Q: What does BLYP give for VTiO4 [R-3m, rhombohedral]?
A: The density of states within about 0.2 eV of the Fermi level is 0.518 states/eV per atom, the spin polarisation near the Fermi level is 100 % and the largest spin moment on one atom is 1.033 μB.

Q: What does PBE give for NiPdPtCo [Cmmm, orthorhombic] (uniaxially strained by +1.5% along [001])?
A: The density of states within about 0.2 eV of the Fermi level is 1.279 states/eV per atom, the spin polarisation near the Fermi level is -62.75 %, the largest spin moment on one atom is 1.949 μB, the energy relative to the unstrained cell is 2.422 meV/atom and the uniaxial stress, positive in tension is 3.576 GPa.

Task: estimate the PET-OMat-S (machine-learned potential) result for InGaAlAs3 [Pmm2].
Answer: bulk modulus 57 GPa

Task: estimate the PBE result for Ti4N4SO [Cm, monoclinic] (applied [001]–[010] shear of +3.38%).
Answer: electron effective mass 1.02 m_e

Task: estimate the PBEsol result for NiPdCoFe [Pmmm, orthorhombic] (uniaxially strained by -3% along [010]).
Answer: longest distance from Pd to its first shell of neighbours 2.598 Å and mean transverse strain 1.243 %

Task: estimate the PBE result for Ni3Ta4Ti [I4/mcm, tetragonal].
Answer: formation energy -0.2 eV/atom

Task: estimate the revPBE+D3(BJ) result for AlInTe3 [P6_3/mmc, hexagonal] (remark: doubtful).
Answer: density of states within about 0.2 eV of the Fermi level 0.126 states/eV per atom

Task: estimate the TPSS result for Zn2SnSeTe2 [P-3m1, trigonal].
Answer: density of states within about 0.2 eV of the Fermi level 0.181 states/eV per atom